{"compound": "trigonal ScInN2", "space_group": "P3m1, #156", "system": "V_Sc (q = 0) defect, biaxial ε_∥ = -2% on (0001), 36 atoms/cell", "method": "GGA-PBEsol", "average outward displacement of the defect's nearest neighbors [Å]": 0.246, "maximum host-atom displacement [Å]": 0.427}
{"compound": "hexagonal Ni2Al5", "space_group": "P6_3/mmc, #194", "system": "Fe_Ni defect (9-fold site), sublattice concentration 1/8", "method": "GGA-PBEsol", "electronic density of states near the Fermi level (within about 0.4 eV) [states/eV per atom]": 0.352}
{"compound": "CsCl-type LiHg", "system": "V_Hg (q = 0) defect, periodic cell with 32 atoms", "method": "SCAN", "electronic density of states near the Fermi level (within about 0.4 eV) [states/eV per atom]": 0.307}
{"compound": "6H-SiC", "space_group": "P6_3mc, #186", "system": "Si_i (q = 0) defect, 48-atom host supercell, C-rich regime", "method": "PET-OMat-S (machine-learned potential)", "E_f [eV]": 8.6}
{"compound": "SnO", "space_group": "Pmn21", "system": "sheet, 4 layers", "method": "DFT-LDA", "electron affinity (EA) [eV]": 3.7, "experiment": "SnO (P4/nmm): electron affinity = 3.8 eV (printed film about 4 nm thick, UPS)"}
{"compound": "YSc4N5", "space_group": "R-3m", "method": "revTPSS", "computed energy gap between occupied and unoccupied states [eV]": 0.000}
{"compound": "maslovite (PtBiTe)", "system": "Br_Te defect, sublattice concentration 1/8", "method": "SCAN", "electronic density of states near the Fermi level (within about 0.4 eV) [states/eV per atom]": 0.422}
{"compound": "TiO2-II", "system": "(100) surface, 9.1 Å thick", "method": "HSEsol", "computed E_g (direct) [eV]": 3.913, "experiment": "bulk TiO2 (anatase, I41/amd): smallest direct gap = 3.5 eV"}
{"compound": "rhombohedral CaZnC2O6", "space_group": "R-3, #148", "method": "r2SCAN meta-GGA", "volume [Å³ per atom]": 11}
{"compound": "trigonal GeSi3", "space_group": "P3m1, #156", "system": "Al_Si defect (site 8 of 9), sublattice concentration 1/36", "method": "r2SCAN meta-GGA", "remark": "doubtful", "total spin moment per cell [μ_B]": 0.235, "max. atomic spin moment m_s [μ_B]": 0.014}
{"compound": "PbSi4CGe4", "space_group": "Imm2", "system": "Sb substituting for Ge (site 1 of 4), 25% Sb", "method": "r2SCAN+rVV10", "remark": "doubtful", "electronic density of states near the Fermi level (within about 0.4 eV) [states/eV per atom]": 0.199}
{"compound": "rhombohedral Al2CS", "space_group": "R-3m, #166", "system": "(11-20) surface, 9.6 Å thick", "method": "GGA-PBE", "computed E_g (direct) [eV]": 0.449}
{"compound": "Pd3P", "space_group": "Pnma", "system": "(010) surface, 3.7 Å film", "method": "r2SCAN meta-GGA", "surface energy γ [J m⁻²]": 1.4}
{"compound": "L12 Fe3Ni", "space_group": "Pm-3m", "method": "rSCAN", "net spin moment [μB per atom]": 2.2}
{"compound": "KF", "space_group": "Fm-3m", "method": "GGA-PBEsol", "computed band gap [eV]": 6.2, "experiment": "band gap = 10.7 eV (rocksalt)"}
{"compound": "monoclinic Cs2Hg2Sb2Se3S3", "space_group": "Cm, #8", "method": "PET-OMat-S (machine-learned potential)", "enthalpy of formation [eV atom⁻¹]": -0.5}